Computed values

MACE-MPA-0 (machine-learned potential) gives KLiNb₂O₆ (potassium lithium niobium oxide) in R3 (under biaxial strain of -3% in the (0001) plane, other dimensions fixed) an energy relative to the unstrained cell of 20.56 meV/atom and a mean in-plane stress, positive in tension of -7.574 GPa.
LDA gives PbZnO₂ (lead zinc oxide) in P4mm (uniaxial strain ε = +1.2% along [110]) (remark: doubtful: it includes the strain energy of another functional's geometry) an energy relative to the unstrained cell of 6.184 meV/atom.
GFN1-xTB (tight binding) gives SnSi₂Ge₃ in C222 (under biaxial strain of -1% in the (001) plane) an energy relative to the unstrained cell of 1.533 meV/atom and a mean in-plane stress, positive in tension of -1.003 GPa.
PET-OMAD-S (machine-learned potential) gives Ta₃Nb₂VN₆ (tantalum niobium vanadium nitride) in P6̄ (uniaxial strain ε = -1% along [0001]) an energy relative to the unstrained cell of 1.928 meV/atom and a uniaxial stress, positive in tension of -5.615 GPa.
CHGNet 0.3.0 (machine-learned potential) gives orthorhombic SnAg₃ (under biaxial strain of +2.4% in the (010) plane, other dimensions fixed) an energy relative to the unstrained cell of 9.654 meV/atom and a mean in-plane stress, positive in tension of 2.974 GPa.
LDA gives the Cu-Sn compound CuSn₄ in Ccce (under biaxial strain of +2% in the (001) plane, other dimensions fixed) an energy relative to the unstrained cell of 8.433 meV/atom and a mean in-plane stress, positive in tension of 2.804 GPa.
PET-MAD-S 1.6 (machine-learned potential) gives InNa₅Se₂S₂ in P2₁ (uniaxial ε_[001] = +1%, ε_⊥ = 0) an energy relative to the unstrained cell of 0.309 meV/atom and a uniaxial stress, positive in tension of 0.395 GPa.
PBEsol predicts that Ba₂SrTi₃O₉ (barium strontium titanium oxide) in Cmmm (under biaxial strain of +2% in the (001) plane, other dimensions fixed) has an energy relative to the unstrained cell of 11.83 meV/atom and a mean in-plane stress, positive in tension of 7.706 GPa.
rigid-ion Morse (force field) predicts that GeSiO4 in Pmn21 (+1.5% shear strain between [001] and [100]) has an energy relative to the unstrained cell of 0.850 meV/atom and a shear stress of 2.051 GPa.
r2SCAN gives Mn₆AuGaC₂ (manganese gold gallium carbide) in P4/mmm (under biaxial strain of +1% in the (100) plane, other dimensions fixed) (remark: doubtful: it includes the strain energy of another functional's geometry) an energy relative to the unstrained cell of -9.068 meV/atom.
r2SCAN+D3(BJ) predicts that Sn₂S₃Se in Cm (under biaxial strain of +0.75% in the (100) plane) has an energy relative to the unstrained cell of 1.256 meV/atom and a mean in-plane stress, positive in tension of 1.111 GPa.
MACE-MPA-0 (machine-learned potential) gives an atomically thin sheet of Hf₄SeS₃Te₄ (+1% equibiaxial in-plane strain) an energy relative to the unstrained cell of 1.592 meV/atom and a mean in-plane stress, positive in tension of 0.586 N/m.
HSE06 gives BaAlSiH in P3m1 (-2.4% biaxial strain in the (0001) plane) (remark: doubtful: it includes the strain energy of another functional's geometry) an energy relative to the unstrained cell of 17.11 meV/atom.
PET-MAD-S 1.6 (machine-learned potential) predicts that an atomically thin sheet of SnGeO₄ (uniaxial ε = +1.6% along the shortest lattice translation) has an energy relative to the unstrained cell of 2.808 meV/atom and a uniaxial stress, positive in tension of 2.078 N/m.
SevenNet-l3i5+D3(BJ) (machine-learned potential) gives Al₃NP₂ in P3m1 (under biaxial strain of +1.5% in the (0001) plane) an energy relative to the unstrained cell of 3.745 meV/atom and a mean in-plane stress, positive in tension of 2.457 GPa.
r2SCAN+rVV10 gives SnSiTe in P4/nmm (under biaxial strain of +2.4% in the (001) plane) (remark: doubtful) an energy relative to the unstrained cell of 11.61 meV/atom.
PBE predicts that orthorhombic lanthanum scandium oxide (under biaxial strain of +1.2% in the (001) plane) has an energy relative to the unstrained cell of 2.866 meV/atom and a mean in-plane stress, positive in tension of 2.901 GPa.
GFN1-xTB (tight binding) gives Mo4S7Se in P3m1 (-1.5% biaxial strain in the (0001) plane) (remark: doubtful: it relaxed to a cell whose proportions differ from the given one's by over 8%) an energy relative to the unstrained cell of 4.725 meV/atom and a mean in-plane stress, positive in tension of -2.858 GPa.
RPBE+D4 predicts that Mg₂ZnO₃ (magnesium zinc oxide) in P3̄m1 (uniaxial strain ε = -3.6% along [0001]) has an energy relative to the unstrained cell of 11.13 meV/atom and a uniaxial stress, positive in tension of -10.14 GPa.
MACE-MPA-0 (machine-learned potential) gives Ba₂TaRuO₆ (barium tantalum ruthenium oxide) in P4/mmm (uniaxial strain ε = -3% along [100]) an energy relative to the unstrained cell of 8.472 meV/atom and a uniaxial stress, positive in tension of -6.692 GPa.
PBE gives rubidium cadmium trifluoride in Pm3̄m (under biaxial strain of -0.75% in the (110) plane) an energy relative to the unstrained cell of 0.760 meV/atom and a mean in-plane stress, positive in tension of -0.656 GPa.
PET-OMat-S (machine-learned potential) gives LiPbTiH₆ (lithium lead titanium hydride) in F4̄3m (under biaxial strain of -2% in the (001) plane) an energy relative to the unstrained cell of 2.199 meV/atom and a mean in-plane stress, positive in tension of -1.522 GPa.
PBEsol+D3 gives an atomically thin sheet of antimony oxysulfide (+2.4% in-plane uniaxial strain perpendicular to the shortest lattice vector) an energy relative to the unstrained cell of 1.972 meV/atom and a uniaxial stress, positive in tension of 0.618 N/m.
PET-OMat-S (machine-learned potential) gives Fe2CoNi in P4/mmm (+3% shear strain between [001] and [100]) an energy relative to the unstrained cell of 3.283 meV/atom and a shear stress of 3.057 GPa.
SevenNet-l3i5 (machine-learned potential) gives GaAlO₃ (gallium aluminum oxide) in Cm (under biaxial strain of +1% in the (001) plane) an energy relative to the unstrained cell of 2.219 meV/atom and a mean in-plane stress, positive in tension of 3.433 GPa.
MACE-MPA-0 (machine-learned potential) predicts that Sn₃GeO₈ in C2/m (uniaxial ε_[100] = -4.5%, ε_⊥ = 0) has an energy relative to the unstrained cell of 17.70 meV/atom and a uniaxial stress, positive in tension of -10.93 GPa.
PET-OMAD-S (machine-learned potential) predicts that rutile germanium oxide in P4₂/mnm (under biaxial strain of +1.5% in the (001) plane) has an energy relative to the unstrained cell of 4.487 meV/atom and a mean in-plane stress, positive in tension of 4.899 GPa.
PET-OMat-S+D3(BJ) (machine-learned potential) gives Ga₂In₄P₃As₃ in Cm (under biaxial strain of +3% in the (001) plane, other dimensions fixed) an energy relative to the unstrained cell of 19.95 meV/atom and a mean in-plane stress, positive in tension of 3.948 GPa.
AM05 gives Hg3Zn5S8 in P3m1 (+1% biaxial strain in the (0001) plane) an energy relative to the unstrained cell of 1.454 meV/atom and a mean in-plane stress, positive in tension of 1.035 GPa.
PBEsol predicts that In₄TeSeS₂ in Pm (under biaxial strain of -2.25% in the (001) plane, other dimensions fixed) has an energy relative to the unstrained cell of 5.989 meV/atom and a mean in-plane stress, positive in tension of -1.722 GPa.
MACE-MPA-0 (machine-learned potential) predicts that Zr4Co7Ge6 in Im-3m (-1.5% uniaxial strain along [001]) has an energy relative to the unstrained cell of 2.180 meV/atom and a uniaxial stress, positive in tension of -3.188 GPa.
PET-MAD-S 1.6+D3(BJ) (machine-learned potential) gives MgSnGe₂N₄ in Cm (under biaxial strain of -1.2% in the (001) plane) an energy relative to the unstrained cell of 2.399 meV/atom and a mean in-plane stress, positive in tension of -2.556 GPa.